Be3Mn4Si3O12S in P-43n by r²SCAN → spin moment of manganese 4.04 μB
manganese metasilicate clinopyroxene by HSEsol → spin moment of manganese 4.21 μB